DFT results

hydroxylated monoclinic HfO2(-111), with 2.3 terminal OH and 2.3 bridging OH per nm², gain peak (mostly the O-H stretch of hydrogen-bonded OH bonded to two Hf; the lower in wavenumber of 2 such) in the infrared difference spectrum (after less before, reacting groups only, field normal to the surface, 20 cm-1 line width) of the step O-H* + O-Hf(OH)3* → (O)2Hf(OH)2* + H2O (earlier: HfCl4 binds at O-H and loses Cl as HCl, then H2O replaces the grafted group's Cl with OH, releasing HCl (three times)), 1.3 nm² cell by r²SCAN+rVV10 (remark: not checked against measurements; the product may have lower forms) → infrared intensity gained (per cell, as that of one line of the same height) 28 km/mol
α-Al₂O₃, N_O center, M_tot = 1 μ_B at q = +4, M_tot = 0 μ_B at q = +3 by DFT (r2SCAN) (remark: it has rearranged away from the named sites; the same atoms are lower as another defect; an unsure charge correction; one charge would lose its carrier to a band; from an extrapolated curve; such barriers missed their lab check, and real ones can be far lower) → Marcus capture barrier (hole capture at charge +3) 0.74 eV
amorphous In-Ga-Zn oxide (In:Ga:Zn = 1:4:1), In atom (neighbours O at 2.10, 2.10, 2.12, 2.12 and 2.13 Å; nearest metal Ga at 3.23 Å; 4.43 Å from the defect) at an O vacancy holding one H (charge 0; as H on metal; the missing O was bonded to 3 Ga and 1 Zn; nearest metals Ga at 1.7 Å, Ga at 1.9 Å, Ga at 2.5 Å, Zn at 2.7 Å and Ga at 3.6 Å) by LAK on r²SCAN geometries (remark: a learned potential made the glass; it may ionize in a larger cell; this form is never the stable one in HSE06) → net s spin on the atom (in its PAW sphere) 0.002 electrons, net p spin on the atom (in its PAW sphere) 0.000 electrons, net d spin on the atom (in its PAW sphere) 0.000 electrons
rocksalt MgO, Hᵢ–N_O complex, charge +1, spin 1/2, about Cs symmetry, nucleus: O with 6 Mg at 2.10 to 2.16 Å and 1 H at 2.15 Å, 2.91 Å from the atom with the most spin, mean of 2 alike by DD-PBE0 on HSE06 geometries → isotropic ¹⁷O hyperfine coupling a -2.77 MHz, axial ¹⁷O hyperfine coupling b (A∥ = a + 2b) -3.40 MHz, quadrupole coupling eQVzz/h of ¹⁷O 0.72 MHz, net spin on the atom (in its Voronoi cell) 0.017 electrons
indium gallium oxide (amorphous, 2 In per 1 Ga), O atom (bonded to 2 In and 2 Ga; 3.34 Å from the defect) at an O vacancy (charge 0; the missing O was bonded to 1 In and 2 Ga; nearest metals In at 1.8 Å, Ga at 1.8 Å, Ga at 2.7 Å, Ga at 3.0 Å and In at 3.6 Å) by DFT (r2SCAN) (remark: not checked against measurements; a learned potential made the glass; the structure isn't a minimum in HSE06; it may ionize in a larger cell; with the core hole its sign may differ) → initial-state O 1s binding-energy shift (relative to its element's mean in the defect-free film) 0.26 eV, initial-state O 1s binding-energy shift (relative to the same atom without the defect) -0.12 eV
Hf on Zr's site in amorphous Ru50Zr50, mean over sites by RPBE on r²SCAN geometries (remark: the same calculation in r2SCAN missed its lab check; a learned potential made the glass; only 1 site gave a value; sites were chosen for an easy hop of the host's atom) → activation energy of the vacancy hop relative to Zr's own (barrier difference less binding) 0.09 eV
TiSi (Pnma), Ca on Si's site by RPBE on r²SCAN geometries (remark: not checked against measurements) → solution energy (against bulk Ca and bulk Si) 4.96 eV
third intermediate in the aqueous cleavage of the Si-N bond of Si(NH2)2(OH)-N(SiH3)2 (a cluster model of silicon nitride) by two HF, 3 further explicit waters, etchant at 1 mol/L, its parts already together, associative path; at this point: adduct by B3LYP-D4/C-PCM → Si-N distance (bond to the leaving group) 1.817 Å
O_i near the SiO₂/4H-SiC interface, polar (0001) and (000-1) faces, 2.2 Å into the 4H-SiC from interface 2, the C face, (000-1), of 4H-SiC against SiO2, bonded to 3 Si at charge +2, bonded to 1 C + 2 Si at charge -2 by DFT (r2SCAN) (remark: one site in one model; a metastable level in HSE06; involves a charge that breaks a bond of the interface's own; the same calculation in HSE06 missed its lab check) → transition level above valence band of 4H-SiC (0/-1) 2.34 eV, transition level above valence band of 4H-SiC (-1/-2) 2.58 eV
reaction dmap* → CH3CHCH2N(CH3)CH3* + O* on Al-terminated Ni2Al3(10-11), dmap: 1-dimethylamino-2-propoxide by harmonic transition-state theory on r²SCAN+rVV10//rev-vdW-DF2 (remark: the same calculation in rev-vdW-DF2 missed its lab check on barriers) → log10 of the forward rate constant in s⁻¹ (200 °C) 1.0, log10 of the forward rate constant in s⁻¹ (300 °C) 3.2, log10 of the forward rate constant in s⁻¹ (400 °C) 4.8, log10 of the backward rate constant in s⁻¹ (300 °C, per site at unit coverages) -12.2
amorphous InGaZnO4 with 6.9 OH per nm², band of the O-H stretch of OH bonded to Ga and In (one mode per cell) at the reacting site before the step O-H* + O-HfCl3* → (O)2HfCl2* + HCl (earlier: HfCl4 binds at O-H and loses Cl as HCl), 1.2 nm² cell by rev-vdW-DF2 (remark: one small patch, and a learned potential made the glass) → mean length of the stretching bonds 0.975 Å
amorphous SiBCN with 8% H (modelled as Si28B24N54C8H10), reaction Si-N + CH3OH → Si-OCH3 + H-N of one molecule with one Si-N bond, at one 1.75 Å bond picked as typical, with the attacked Si bonded to 4 N, and the leaving N to 3 Si at angles of 99° and 125° to the bond by r²SCAN+rVV10 (remark: this method missed its lab check on reaction energies; the glass is a bond-switching model; other bonds change too; this glass's gap and easiest reactions may be those of defects; the attacked bond doesn't fully break) → reaction energy (from the free gas and the empty glass, negative if favourable) 2.71 eV
GaSb (F-43m) at a substitutional Sn doping level of 2.7×10²⁰ cm⁻³ (Ga-site dopant fraction x = 1.56%), periodic dopant array, charge state q = 0, cell fixed to the undoped r2SCAN+rVV10 lattice, no SOC by TASK on r²SCAN geometries (remark: the same calculation in HSE06 missed its lab check) → rise of the absorption edge (undoped host with as many electrons in rigid bands) 0.464 eV, optical effective mass (undoped host with as many electrons in rigid bands) 0.160 m_e, unscreened plasma energy (undoped host with as many electrons in rigid bands) 1.54 eV
reaction Ni(CH2CHCH2)(Cp)* → Ni(cyclo[CCHCHCHCH])(CH2CHCH2)* + H* on Si-terminated NiSi2(111) precovered with 5.2 H per nm², A = 1.15 nm² by harmonic transition-state theory on rev-vdW-DF2 (remark: this method missed its lab check on clean surfaces' barriers; DFT didn't follow the whole path; may be too fast, as any rise to the separated fragments isn't counted) → log10 of the forward rate constant in s⁻¹ (200 °C) 5.9, log10 of the forward rate constant in s⁻¹ (300 °C) 7.3, log10 of the forward rate constant in s⁻¹ (400 °C) 8.3, log10 of the reaction probability per collision from the gas (300 °C, if the layer doesn't block it) 0.0
platinum diffusion along the coincidence-site-lattice interface between iridium (111) and titanium-terminated TiN(111), 16:13 lattice match, 13.9° rotation, strains of 0.8% and 0.8% in TiN by RPBE (remark: the same calculation in r2SCAN missed its lab check; an idealized interface) → energy of the substitutional Pt above the most stable state of Pt there 0.00 eV
gallium zinc oxide (amorphous, 5 Ga per 1 Zn), Ga atom (bonded to 5 O; 3.20 Å from the defect) at an O vacancy (charge +2; the missing O was bonded to 3 Ga; nearest metals Ga at 1.8 Å, Ga at 2.0 Å, Ga at 2.4 Å, Ga at 3.2 Å and Ga at 3.2 Å) by DFT (r2SCAN) (remark: not checked against measurements; a learned potential made the glass; without the cell's charged background, about 0.2 eV higher per unit of positive charge; with the core hole its sign may differ) → initial-state Ga 1s binding-energy shift (relative to its element's mean in the defect-free film) 0.25 eV, initial-state Ga 1s binding-energy shift (relative to the same atom without the defect) -0.12 eV
In₂O₃ (amorphous), O atom (bonded to 3 In; to 4 In without the defect; 3.48 Å from the defect) at interstitial H (charge +1; as a hydroxyl; nearest metals In at 2.4 Å, In at 2.7 Å, In at 2.7 Å, In at 2.8 Å and In at 2.8 Å) by LAK on r²SCAN geometries (remark: such values missed their lab check; a learned potential made the glass) → quadrupole coupling C_Q of ¹⁷O -2.54 MHz
SiGe (F-43m) with Be on 3.12% of the Si sites (7.3×10²⁰ cm⁻³), ordered alloy, periodic array of neutral dopants, at the undoped r2SCAN lattice, no spin-orbit coupling by LAK on r²SCAN geometries (remark: the same calculation in HSE06 missed its lab check) → calculated change in the band gap (undoped host with as many holes in jellium) 0.030 eV, optical effective mass (undoped host with as many holes in jellium) 0.365 m_e, unscreened plasma energy (undoped host with as many holes in jellium) 2.35 eV
the aqueous cleavage of the Si-N bond of Si(OH)3-NHSi(NH2)3 (a cluster model of silicon nitride) by HF2⁻, 3 further explicit waters, etchant at 1 mol/L, associative path by PBE0-D3(BJ)/SMD//B3LYP-D4 (remark: this method missed its lab check) → Gibbs energy of the reactant complex relative to the separated reactants (25 °C) -8.8 kJ/mol, Gibbs energy of the first transition state relative to the separated reactants (Si-F forms, 25 °C) 57.3 kJ/mol, Gibbs energy of the intermediate relative to the separated reactants (adduct, 25 °C) 0.2 kJ/mol, Gibbs energy of the product complex relative to the separated reactants (25 °C) -31.4 kJ/mol
Pt (Fm3̄m), solute Fe on the (111) surface, unreconstructed stepped (332) surface, 12.8 Å wide terraces, close-packed B steps with triangular microfacets, one step-edge Pt replaced by Fe every 8.3 Å along the edge by RPBE on rescaled PBEsol geometries → magnetic moment of Fe 3.4 μB
vanadium nitride (VN) (P6̄m2), Re_V center, Δμ_i ≤ 0 and vacancy E_f ≥ 0 as the only bounds on the rich limits, no limits from other compounds by optB86b-vdW on r²SCAN geometries (remark: not checked against measurements) → solution energy (V-rich, Re from bulk Re) 2.10 eV, solution energy (N-rich, Re from bulk Re) -0.63 eV
substitutional Sc at the Ta site 1.3 Å below the Al-terminated Al₃Ta(110) surface by rev-vdW-DF2 (remark: this method missed its lab check on pure metals) → substitution energy (Sc taken from solid Sc, Ta returned to solid Ta) -0.37 eV, segregation energy (from the like site 4.0 Å deep, negative if this site is favored) -0.22 eV
hexagonal GaN, Mg_Ga–Cd_Ga complex, charge -1, spin 1/2, about Cs symmetry, nucleus: Ga with 4 N at 1.93 to 1.96 Å, 5.12 Å from the atom with the most spin, mean of 2 alike by PBEsol on HSE06 geometries (remark: the isotropic part lacks core polarization) → isotropic ⁶⁹Ga hyperfine coupling a -11.1 MHz, axial ⁶⁹Ga hyperfine coupling b (A∥ = a + 2b) 2.17 MHz
Hf(NEtMe)4 adsorbed on bare β-Si3N4(0001), non-dissociative adsorption, θ = 0.67 nm⁻² by RPBE-D3//r²SCAN+rVV10 (remark: not checked against measurements; partly dissociated, with a bond stretched by over 18%; the surface is metastable, as it has a lower form) → adsorption energy (negative if bound) -6.96 eV
isolated GeO₂(001) slab of 6 cation planes built from the α-PbO₂-like Pbcn phase, hkl for a 4.3 × 5.3 × 4.8 Å cell, 2×1 in-plane cell, +2 HF per face per 46 Å² by r²SCAN+rVV10 (remark: not checked against measurements) → change from the bulk in the spacing between cation layers 1 and 2 (counted from the surface, mean of both faces) 0.2 %, change from the bulk in the spacing between cation layers 2 and 3 (counted from the surface, mean of both faces) 0.3 %, change from the bulk in the spacing between cation layers 3 and 4 (counted from the surface, mean of both faces) 0.0 %
tetragonal SrTiO₃ (I4/mcm), Co_Ti center, charge 0, spin 1/2, about C1 symmetry, nucleus: Ti with 6 O at 1.89 to 2.04 Å, 3.89 Å from the atom with the most spin by PBEsol on HSE06 geometries (remark: hardly checked against measurements for such a metal; some of the distortion may be the host's own) → isotropic ⁴⁷Ti hyperfine coupling a 0.40 MHz, axial ⁴⁷Ti hyperfine coupling b (A∥ = a + 2b) 0.16 MHz
H₃O⁺-mediated Si–O bond hydrolysis in Si(OSiH₃)F₂–OSiH₃ (SiO₂ cluster model) in aqueous solution, 1 M etchant, no further explicit water, associative path by ωB97M-V/SMD//B3LYP-D4 (remark: this method missed its lab check; with so few waters the separated reactants lie too high, so the etchant seems too reactive) → Gibbs energy of the first transition state relative to the separated reactants (Si-O forms and H transfer, 25 °C) 102.4 kJ/mol, Gibbs energy of the intermediate relative to the separated reactants (adduct, 25 °C) 68.7 kJ/mol, Gibbs energy of the second transition state relative to the separated reactants (Si-O breaks and H transfer, 25 °C) 97.9 kJ/mol, Gibbs energy of the product complex relative to the separated reactants (25 °C) 50.6 kJ/mol
tantalum nitride (Ta₂N) (P3̄1m), Pt_Ta center by optB86b-vdW on r²SCAN geometries (remark: not checked against measurements) → solution energy (against bulk Pt and bulk Ta) 2.41 eV
aqueous-phase scission of the germanium–oxygen bond in Ge(OH)₃-OGe(OH)₃ (a molecular model for GeO₂) by H₃PO₄, explicit solvation by 6 further H2O, 1 mol dm⁻³ etchant, by an associative mechanism by ωB97M-V/SMD//B3LYP-D4 (remark: this method missed its lab check; B3LYP-D4 and ωB97M-V disagree, so the saddle may be misplaced) → Gibbs energy barrier at 25 °C (largest rise from the reactants or any minimum reached first) 40.5 kJ/mol, log10 of the Eyring rate per bond in s⁻¹ (25 °C, 1 mol/L of etchant) 5.7, log10 of the second-order Eyring rate constant per bond in L mol⁻¹ s⁻¹ (25 °C, dilute limit) 5.7
wurtzite AlN (P6₃mc), Nᵢ–Sc_Al complex, charge +1, spin 1, about Cs symmetry, nucleus: Al with 4 N at 1.84 to 1.91 Å, 2.6 Å from the atom with the most spin, mean of 2 alike by DD-PBE0 on HSE06 geometries (remark: the isotropic part lacks core polarization) → isotropic ²⁷Al hyperfine coupling a 27.2 MHz, axial ²⁷Al hyperfine coupling b (A∥ = a + 2b) 4.59 MHz
surface reaction CH₃CH₂CH₃_ads → CH₃CHCH₃_ads + H_ads on single-crystal W(110) by harmonic transition-state theory on r²SCAN+rVV10//rev-vdW-DF2 (remark: the same calculation in rev-vdW-DF2 missed its lab check on barriers) → log10 of the forward rate constant in s⁻¹ (200 °C) 7.4, log10 of the forward rate constant in s⁻¹ (300 °C) 8.3, log10 of the forward rate constant in s⁻¹ (400 °C) 8.9, log10 of the backward rate constant in s⁻¹ (300 °C, per site at unit coverages) 2.9, log10 of the reaction probability per collision from the gas (300 °C) -3.0
adsorbate-free Rh(111) surface, ordered monolayer of the carboxylic acid C12H25NO2 (R-COOH → RCOO* + ½ H2, R = 11-aminoundecyl), molecules packed at 4.02 per nm², 1 to a cell by rev-vdW-DF2 (remark: not checked against measurements) → reaction energy per molecule (from the uncoated surface and the gas, negative if favourable) -1.81 eV, reaction energy per area (from the uncoated surface and the gas, negative if favourable) -7.3 eV/nm², work function of the uncoated surface 5.47 eV